According to HSE06, the point defect Ni_i in gallium monoarsenide (GaAs) (ground-state structure at each charge state q) has a change in formation energy at a hydrostatic volume change of -1.5% (charge 0) of 47 meV, a change in formation energy at a hydrostatic volume change of +1.5% (charge 0) of -44 meV, a change in formation energy at -2% biaxial strain in the (001) plane in the most favourable orientation (charge 0) of 72 meV, a change in formation energy at +2% biaxial strain in the (001) plane in the most favourable orientation (charge 0) of -68 meV, a change in formation energy at -1% strain under uniaxial stress along [110] in the most favourable orientation (charge 0) of 9 meV and a change in formation energy at +1% strain under uniaxial stress along [110] in the most favourable orientation (charge 0) of -27 meV.